Simulation summary

When the (110) surface of Ca2SnGe2 (P4/mbm) (ending in half a plane of Sn over Ca) is calculated with DFT (r2SCAN), the outer atoms move out from slab middle (Sn) is -0.40 Å.
We ran DFT (r2SCAN) on the (001) surface of TbZn3 (Pnma) (ending in Tb over Zn) and found that its outer atoms move out from slab middle (Tb) is -0.06 Å.
We ran DFT (r2SCAN) on the (011) surface plane of orthorhombic CaMgB14 (Imma, no. 74) (terminated by CaB2 over 2 B) and found that its outer atoms move out from slab middle (Ca) is 0.11 Å and its outer atoms move out from slab middle (B) is -0.28 Å.
When the (100) surface plane of orthorhombic CaFe2O4 (Pnma, no. 62) (terminated by Ca over O) is calculated with r²SCAN+U, the outer atoms move out from slab middle (Ca) is -0.28 Å.
When the (101) surface plane of tetragonal Sr5In3 (I4/mcm, no. 140) (terminated by half a layer of Sr over Sr and In) is calculated with DFT (r2SCAN), the outer atoms move out from slab middle (Sr) is -0.26 Å.
When the (100) surface plane of tetragonal Ca2CuFeO3S (P4/nmm, no. 129) (terminated by Ca2CuFeO3S over Ca2CuFeO3S) is calculated with DFT (r2SCAN), the outer atoms move out from slab middle (Cu) is -0.34 Å, the outer atoms move out from slab middle (Fe) is -0.03 Å and the outer atoms move out from slab middle (S) is 0.14 Å.
When the (010) surface plane of orthorhombic TaPtTe5 (Cmcm, no. 63) (terminated by Te over 2 Te) is calculated with r²SCAN+rVV10, the outer atoms move out from slab middle (Te) is -0.01 Å.
When the (010) surface plane of triclinic KSb2(PO4)(SO4)2 (P-1, no. 2) (terminated by half a layer of O over half a layer of O and OS) is calculated with DFT (r2SCAN), the outer atoms move out from slab middle (O) is -0.13 Å.
When the (001) surface plane of orthorhombic MnP (terminated by P over Mn) is calculated with DFT (r2SCAN), the outer atoms move out from slab middle (P) is 0.21 Å.
We ran DFT (r2SCAN) on the (10-11) surface plane of hexagonal Ba10Al3Ge7 (P6_3/mcm, no. 193) (terminated by Ba over AlGe and Ba) and found that its outer atoms move out from slab middle (Ba) is -0.22 Å.
When the (100) surface plane of monoclinic Ag4OF2 (C2/m, no. 12) (terminated by half a layer of F over 2 Ag) is calculated with DFT (r2SCAN), the outer atoms move out from slab middle (F) is -0.22 Å.
We ran r²SCAN+U on the (001) surface plane of orthorhombic K2NaMnO4 (Fddd, no. 70) (terminated by K over Na) and found that its outer atoms move out from slab middle (K) is -0.32 Å.